C$_2$Mg$_3$N$_{10}$Zr$_9$ in P-3m1 was studied in DFT-PBEsol, where its formation enthalpy equals -1.6 eV per atom. Cd$_2$I$_2$Te in R-3m was studied in r2SCAN+D4, where its compression modulus equals 22 GPa. Within r2SCAN+rVV10, the (01-12) surface of In2Te in P-3m1 is found to have a surface energy per unit area of 0.4 J m⁻². Within r2SCAN+U, Be4Al7CrO16 in Pm is found to have a formation enthalpy of -3.2 eV per atom. BeSe$_3$Si in Cc (bands: hse06, direction: fastest, kelvin: 300, field: 100, length: 50) was studied in ensemble Monte Carlo (on r2SCAN's valleys corrected by HSE06) (remark: with couplings borrowed from higher states, still rising where the simulation ends), where its maximum electron drift velocity equals 1.98 10⁷ cm/s. A (211)-oriented surface of cadmium arsenide (CdAs$_2$) in I4$_1$22 was studied in r2SCAN+rVV10 (remark: may be polar), where its surface energy per unit area equals 0.8 J m⁻². silver copper oxide (AgCuO$_2$) in I4$_1$/a (temperature: 600, bands: hse06, carriers: holes, doping: 19) was studied in strained cells' levels (r2SCAN, without spin-orbit coupling), where its deformation potential E$_{def}$ of the valence band equals 3.6 eV. Within DFT-HSE06, zincblende CSn in F-43m is found to have a calculated bandgap of 1.6 eV. Within Boltzmann equation in PET-MAD, on a structure that the potential relaxed and DFT didn't, AsO$_6$PtY in P312 (temperature: 300) is found to have an average lattice thermal conductivity at 300 K from the Boltzmann transport equation with a machine-learned potential of 14.81 W/(m·K), a κ$_L$ along the highest-κ$_L$ direction (BTE, MLIP, 300 K) of 17.72 W/(m·K), a lowest principal lattice thermal conductivity (LTC) at 300 K from a phonon BTE calculation with a machine learning potential (MLP) of 8.99 W/(m·K), a MLIP-based Boltzmann-transport lattice thermal conductivity anisotropy (highest/lowest direction) at 300 K of 1.97, an average lattice thermal conductivity without isotope scattering at 300 K from the Boltzmann transport equation with a machine-learned interatomic potential of 14.86 W/(m·K) and a MLIP-predicted mean relative line width of the phonon modes at 300 K from the Peierls-Boltzmann equation of 0.75 %. Within r2SCAN, of the electrons alone, at long wavelengths, strontium lanthanum titanium oxide (SrLa$_4$Ti$_4$O$_{15}$) in P-3c1 is found to have a birefringence of 0.117 and a n of 2.350. Ac$_4$S$_3$Sb in I4/mmm was studied in r2SCAN, from the optical spectrum, where its intraband plasma energy ħω_p equals 4.81 eV. Zn2AuInTe4 in I-4 was studied in DFT-r2SCAN, where its volume equals 31 A^3/atom. Within DFT-HSE06, iron chromium oxide (FeCrO$_3$) in Pna2$_1$ (remark: without scattering by spins) is found to have a lattice thermal conductivity along the a axis at 300 K from the Boltzmann transport equation with HSE06 of 13.11 W/(m·K), a κ$_{lat}$ along the b axis at 300 K from the phonon Boltzmann equation in HSE06 of 11.03 W/(m·K), a lattice part of the thermal conductivity parallel to c at 300 K (Boltzmann transport theory, HSE06 hybrid DFT) of 7.21 W/(m·K), an isotopically pure mean κ$_L$ at 300 K (HSE06, BTE) of 10.56 W/(m·K) and a largest principal value of the lattice thermal conductivity tensor at 300 K (HSE06, phonon BTE) of 13.11 W/(m·K). Ge$_2$Te$_5$Zn$_3$ in R3m was studied in r2SCAN with independent particles and HSE06's gap, where absorption reaches 1 per μm (remark: by direct transitions alone, 0.03 eV above the indirect gap), where its photon energy at which the absorption coefficient reaches 1 μm⁻¹ equals 1.60 eV. yttrium zirconium oxide (Y$_4$Zr$_3$O$_{12}$) in P-1 was studied in DD-r2SCANH with spin-orbit coupling, where its energy by which the lowest direct gap exceeds the band gap with the DD-r2SCANH functional equals 0.14 eV. AsP in R3m was studied in r2SCAN+D4, where its volume equals 19 A^3/atom.